Q: What does PBEsol ΔSCF on r2SCAN+rVV10 geometries give for an N atom (in Cl3H5HfN3Ti; bonded to 2 H and Hf; donating an H bond to N) of the adsorbed product of the step Hf-N-H* + TiCl4 → Hf-N-TiCl3* + HCl (earlier: HfCl4 binds at N-H and loses Cl as HCl, then NH3 replaces the grafted group's Cl with NH2, releasing HCl (three times)) on β-Si3N4(0001) with 6.0 NH2 and 6.0 NH per nm² (coverage 0.67 per nm²) (remark: not checked against measurements; the product may have lower forms)?
A: The nitrogen 1s core-electron binding energy shift (ΔCEBE) from N bonded to 3 H in gaseous NH$_{3}$ is -4.45 eV.

Task: estimate the HISS result for interstitial H near the Ge(001)/Al$_{2}$O$_{3}$ interface (0.2 Å into the Ge from interface 1, the upper (001) face of Ge against Al2O3, bonded to 1 O at charge +1, bonded to 1 Ge at charge -1, Fermi level at the VBM of Ge, against H2 molecules) (remark: one site in one model; not converged with the cell's size; not checked against measurements).
Answer: formation energy, charge state 0 0.51 eV

Task: estimate the rev-vdW-DF2 result for atomic F on Si-terminated t-MoSi$_{2}$(112) (8 F adatoms per cell (9.7 nm⁻²), the most weakly bound one in its preferred site while the rest remain adsorbed).
Answer: frequency ν of the softest of the three localized F modes with the host held fixed 111 cm-1, F vibrational frequency (second highest of three modes, frozen lattice) 208 cm-1 and vibrational wavenumber of F in the frozen host (highest of its three modes) 662 cm-1

Task: estimate the r2SCAN+rVV10 result for one Ne atom in a-InGaZnO$_{4}$ (static, min.-energy site, 1 cell, d(center–nearest atom) = 2.53 Å in pristine glass, min. contact d(Ne···O) = 2.62 Å) (remark: a learned potential made the glass).
Answer: Bader atomic charge Q(Ne) -0.04 e, Δr$_{max}$ of the host atoms 0.11 Å and distortion energy of the glass matrix 0.03 eV

Task: estimate the DFT (r2SCAN) result for zirconium-site iron (Fe$_{Zr}$) in orthorhombic PbZrO$_{3}$ (lead zirconate) in #55.
Answer: nearest-neighbor Fe-O distance (charge state +3) 1.79 Å, iron displacement from the lattice site in the +3 charge state 0.10 Å, nearest-neighbor Fe-O distance (charge state +1) 1.82 Å, iron displacement from the lattice site in the +1 charge state 0.05 Å, nearest-neighbor Fe-O distance (charge state 0) 1.83 Å and iron displacement from the lattice site in the 0 charge state 0.08 Å

Task: estimate the r2SCAN+rVV10 result for a neutral S atom on N's site in clean AlN (10$\bar{1}$0) facet (1.23 nm² surface cell) (remark: the reference's carrier lies at the surface, so it depends on that one's depth).
Answer: mean S–host bond length with S in the top atomic layer 2.30 Å, mean distance from S in the second atomic layer to its bonded host neighbours 2.29 Å, bond length averaged over all bonds from a third-atomic-layer S atom to the host lattice 2.24 Å, average S–host bond length in the fourth layer 2.23 Å and average bond length between a S atom in the sixth atomic layer and its host neighbors 2.21 Å

Task: estimate the HSE06 on r2SCAN geometries result for an O atom (bonded to 3 Ga at 1.84 to 1.91 Å) in a-GaZnO (Ga:Zn = 2:1) (no defects, quench #3) (remark: such values missed their lab check; a learned potential made the glass).
Answer: nuclear quadrupole coupling constant C_Q of ¹⁷O 5.03 MHz

Q: What does rev-vdW-DF2//r2SCAN+rVV10 give for the removal of one surface atom as H2O(g) on rearranged, initially bare monoclinic ZrO$_{2}$(001) surface at an adsorbed HF coverage of 16.8 nm⁻² (1.07 nm² surface cell) (remark: not checked against measurements; a rebuilt layer, which a real surface needn't reach; an upper bound)?
A: The ΔE$_{removal}$ at the most favorable site found, with any ligands drawn from the surface is 1.03 eV.